Simulation summary

crystal, case, method, remark, result
amorphous In-Ga oxide (In:Ga = 1:5), "O atom (bonded to 3 Ga; 3.05 Å from the defect) at an O vacancy holding one H (charge -1; as H on metal; the missing O was bonded to 3 Ga; nearest metals Ga at 1.7 Å, Ga at 1.8 Å, Ga at 2.2 Å, In at 3.2 Å and Ga at 3.4 Å)", HSE06 on r²SCAN geometries, "such values missed their lab check; a learned potential made the glass; metals trap two of the electrons, and in HSE06 such forms are almost never as stable as charge +1", ¹⁷O quadrupole coupling constant (C_Q) 5.96 MHz
amorphous Ga-Zn oxide (Ga:Zn = 5:1), "O atom (bonded to 3 Ga; 3.30 Å from the defect) at an O vacancy (charge +2; the missing O was bonded to 3 Ga; nearest metals Ga at 1.8 Å, Ga at 2.0 Å, Ga at 2.4 Å, Ga at 3.2 Å and Ga at 3.2 Å)", r²SCAN, such values missed their lab check; a learned potential made the glass, ¹⁷O quadrupole coupling constant (C_Q) 5.68 MHz; electric field gradient asymmetry parameter 0.12
a-InZnO (In:Zn = 1:3), "O atom (bonded to 1 In and 3 Zn at 1.93 to 2.19 Å), pristine, quenched model 6", LAK on r²SCAN geometries, such values missed their lab check; a learned potential made the glass, ¹⁷O quadrupole coupling constant (C_Q) 2.78 MHz
amorphous In-Zn oxide (In:Zn = 5:1), "O atom (bonded to 4 In at 2.10 to 2.39 Å), defect-free, quenched sample 6", r²SCAN with semicore states, such values missed their lab check; a learned potential made the glass, ¹⁷O quadrupole coupling constant (C_Q) -4.24 MHz
glassy In2O3, "O atom (bonded to 4 In at 2.11 to 2.24 Å), pristine, quenched model 7", r²SCAN with semicore states, such values missed their lab check; a learned potential made the glass, ¹⁷O quadrupole coupling constant (C_Q) -1.37 MHz
a-GaZnO (Ga:Zn = 2:1), "O atom (bonded to 2 Ga and 2 Zn; to 3 Ga without the defect; 2.67 Å from the defect) at interstitial H (charge -1; as H on metal; nearest metals Zn at 1.7 Å, Ga at 1.7 Å, Ga at 3.2 Å, Ga at 3.3 Å and Ga at 3.4 Å)", HSE06 on r²SCAN geometries, such values missed their lab check; a learned potential made the glass; usually not the lowest form at this charge; includes a lasting rearrangement of the glass, ¹⁷O quadrupole coupling constant (C_Q) 4.07 MHz
"In-Ga-Zn oxide (amorphous, 1:3:2 metal atomic ratio)", "O atom (bonded to 1 In, 1 Ga and 2 Zn; 2.55 Å from the defect) at an O vacancy (charge 0; the missing O was bonded to 2 Ga and 1 Zn; nearest metals Ga at 1.5 Å, Ga at 1.5 Å, Zn at 2.0 Å, Ga at 2.9 Å and Zn at 3.5 Å)", LAK on r²SCAN geometries, such values missed their lab check; a learned potential made the glass, ¹⁷O quadrupole coupling constant (C_Q) -1.66 MHz
a-InGaO (In:Ga = 1:1), "O atom (bonded to 1 In and 2 Ga at 1.86 to 2.10 Å), pristine, quenched model 7", r²SCAN with semicore states, such values missed their lab check; a learned potential made the glass, ¹⁷O quadrupole coupling constant (C_Q) 4.95 MHz
"In-Ga-Zn oxide (amorphous, 5:1:3 metal atomic ratio)", "O atom (bonded to 2 In and 1 Ga; 3.24 Å from the defect) at an O vacancy with one H 3.0 Å away (charge -1; as H on metal; the missing O was bonded to 1 Ga and 2 Zn; the metals nearest to the vacant site are Ga at 1.6 Å, Zn at 1.7 Å, Zn at 2.0 Å, Zn at 3.0 Å and Zn at 3.2 Å)", LAK on r²SCAN geometries, "such values missed their lab check; a learned potential made the glass; it may ionize in a larger cell; metals trap two of the electrons, and in HSE06 such forms are almost never as stable as charge +1; the sign means little, as η is near 1", ¹⁷O quadrupole coupling constant (C_Q) -4.28 MHz
a-GaZnO (Ga:Zn = 1:1), "O atom (bonded to 2 Ga and 1 Zn at 1.86 to 1.97 Å), pristine, quenched model 8", LAK on r²SCAN geometries, such values missed their lab check; a learned potential made the glass, ¹⁷O quadrupole coupling constant (C_Q) 5.13 MHz
amorphous In-Ga oxide (In:Ga = 1:2), "O atom (bonded to 1 In and 2 Ga at 1.78 to 2.05 Å), defect-free, quenched sample 7", LAK on r²SCAN geometries, such values missed their lab check; a learned potential made the glass, ¹⁷O quadrupole coupling constant (C_Q) 4.46 MHz
amorphous In-Ga-Zn oxide (In:Ga:Zn = 2:1:3), "O atom (neighbours Zn at 2.04 Å (which has 5 O), In at 2.07 Å (4 O), In at 2.12 Å (5 O), Zn at 2.14 Å (5 O); 2.73 Å from the defect) at an O vacancy (charge 0; the missing O was bonded to 2 In and 1 Zn; nearest metals In at 1.7 Å, In at 2.2 Å, Zn at 2.4 Å, In at 3.0 Å and In at 3.1 Å)", HSE06 on r²SCAN geometries, "such values missed their lab check; a learned potential made the glass; the sign means little, as η is near 1", ¹⁷O quadrupole coupling constant (C_Q) -3.67 MHz; electric field gradient asymmetry parameter 0.96
a-GaZnO (Ga:Zn = 1:2), "O atom (bonded to 1 Ga and 2 Zn; 2.00 Å from the defect) at interstitial H (charge -1; as a hydroxyl; nearest metals Ga at 2.3 Å, Ga at 2.5 Å, Ga at 2.5 Å, Zn at 3.0 Å and Zn at 3.5 Å)", HSE06 on r²SCAN geometries, "such values missed their lab check; a learned potential made the glass; metals trap two of the electrons, and in HSE06 such forms are almost never as stable as charge +1", ¹⁷O quadrupole coupling constant (C_Q) 4.68 MHz
amorphous In-Ga-Zn oxide (In:Ga:Zn = 1:3:6), "O atom (bonded to 2 Ga and 2 Zn; 3.24 Å from the defect) at an O vacancy holding two H (charge +2; as one H on metal and a hydroxyl; the missing O was bonded to 4 Zn; nearest metals Zn at 1.8 Å, Zn at 2.1 Å, Zn at 2.7 Å, Zn at 2.9 Å and Ga at 3.5 Å)", LAK on r²SCAN geometries, such values missed their lab check; a learned potential made the glass, ¹⁷O quadrupole coupling constant (C_Q) 3.24 MHz
"In-Ga-Zn oxide (amorphous, 1:2:1 metal atomic ratio)", "O atom (bonded to 2 Ga and 1 Zn; 3.34 Å from the defect) at interstitial H (charge -1; as H on metal; nearest metals In at 1.7 Å, Ga at 2.5 Å, Ga at 3.1 Å, Ga at 3.1 Å and In at 3.2 Å)", r²SCAN, such values missed their lab check; a learned potential made the glass; usually not the lowest form at this charge, ¹⁷O quadrupole coupling constant (C_Q) 5.74 MHz; electric field gradient asymmetry parameter 0.51
"In-Ga-Zn oxide (amorphous, 2:3:1 metal atomic ratio)", "O atom (bonded to 2 Ga and 1 Zn; to 1 In, 2 Ga and 1 Zn without the defect; 2.80 Å from the defect) at interstitial H (charge +1; as a hydroxyl; nearest metals Ga at 2.5 Å, Ga at 2.6 Å, Ga at 2.6 Å, Zn at 2.7 Å and In at 2.8 Å)", r²SCAN, "such values missed their lab check; a learned potential made the glass; the sign means little, as η is near 1", ¹⁷O quadrupole coupling constant (C_Q) -3.74 MHz; electric field gradient asymmetry parameter 0.94
"In-Ga-Zn oxide (amorphous, 1:4:1 metal atomic ratio)", "O atom (bonded to 3 Ga; 2.78 Å from the defect) at interstitial H (charge -1; as H on metal; nearest metals Ga at 1.7 Å, Zn at 1.9 Å, Ga at 2.5 Å, Ga at 2.6 Å and Ga at 3.2 Å)", LAK on r²SCAN geometries, "such values missed their lab check; a learned potential made the glass; usually not the lowest form at this charge; the sign means little, as η is near 1", ¹⁷O quadrupole coupling constant (C_Q) 4.25 MHz
"In-Ga-Zn oxide (amorphous, 5:1:6 metal atomic ratio)", "O atom (bonded to 2 In and 2 Zn at 1.97 to 2.24 Å), pristine, quenched model 6", r²SCAN with semicore states, such values missed their lab check; a learned potential made the glass, ¹⁷O quadrupole coupling constant (C_Q) 1.89 MHz
"In-Ga-Zn oxide (amorphous, 4:2:3 metal atomic ratio)", "O atom (bonded to 2 In and 1 Ga; 2.91 Å from the defect) at an O vacancy with one H 2.2 Å away (charge -1; as H on metal; the missing O was bonded to 2 In and 2 Ga; the metals nearest to the vacant site are In at 1.5 Å, Zn at 1.7 Å, In at 2.3 Å, Ga at 2.8 Å and Ga at 3.7 Å)", HSE06 on r²SCAN geometries, "such values missed their lab check; a learned potential made the glass; metals trap two of the electrons, and in HSE06 such forms are almost never as stable as charge +1", ¹⁷O quadrupole coupling constant (C_Q) 4.97 MHz
amorphous In-Zn oxide (In:Zn = 1:2), "O atom (bonded to 1 In and 3 Zn; to 1 In and 4 Zn without the defect; 2.95 Å from the defect) at interstitial H (charge -1; as a hydroxyl; nearest metals Zn at 2.7 Å, In at 2.7 Å, Zn at 2.8 Å, Zn at 3.1 Å and Zn at 3.1 Å)", HSE06 on r²SCAN geometries, "such values missed their lab check; a learned potential made the glass; it may ionize in a larger cell; metals trap two of the electrons, and in HSE06 such forms are almost never as stable as charge +1; includes a lasting rearrangement of the glass", ¹⁷O quadrupole coupling constant (C_Q) 3.43 MHz
a-InZnO (In:Zn = 2:1), "O atom (bonded to 4 In and 1 Zn; to 3 In and 1 Zn without the defect; 3.93 Å from the defect) at interstitial H (charge -1; as a hydroxyl; nearest metals In at 2.6 Å, In at 2.8 Å, In at 2.8 Å, In at 2.8 Å and In at 3.2 Å)", r²SCAN, "such values missed their lab check; a learned potential made the glass; it may ionize in a larger cell; metals trap two of the electrons, and in HSE06 such forms are almost never as stable as charge +1; includes a lasting rearrangement of the glass", ¹⁷O quadrupole coupling constant (C_Q) 2.08 MHz; electric field gradient asymmetry parameter 0.73
a-InZnO (In:Zn = 1:5), "O atom (bonded to 4 Zn; 2.97 Å from the defect) at an O vacancy (charge 0; the missing O was bonded to 4 Zn; nearest metals Zn at 1.7 Å, Zn at 1.7 Å, Zn at 1.8 Å, Zn at 2.4 Å and Zn at 3.2 Å)", HSE06 on r²SCAN geometries, such values missed their lab check; a learned potential made the glass, ¹⁷O quadrupole coupling constant (C_Q) -1.42 MHz
glassy Ga2O3, "O atom (bonded to 3 Ga; 3.50 Å from the defect) at an O vacancy (charge +2; the missing O was bonded to 3 Ga; nearest metals Ga at 1.8 Å, Ga at 2.5 Å, Ga at 2.5 Å, Ga at 2.5 Å and Ga at 3.1 Å)", r²SCAN, such values missed their lab check; a learned potential made the glass; includes a lasting rearrangement of the glass, ¹⁷O quadrupole coupling constant (C_Q) 4.12 MHz; electric field gradient asymmetry parameter 0.51
a-InGaO (In:Ga = 2:1), "O atom (bonded to 2 In and 2 Ga; 3.57 Å from the defect) at an O vacancy (charge +2; the missing O was bonded to 2 In and 1 Ga; nearest metals Ga at 2.0 Å, In at 2.2 Å, In at 2.6 Å, In at 3.0 Å and Ga at 3.4 Å)", LAK on r²SCAN geometries, such values missed their lab check; a learned potential made the glass, ¹⁷O quadrupole coupling constant (C_Q) 2.79 MHz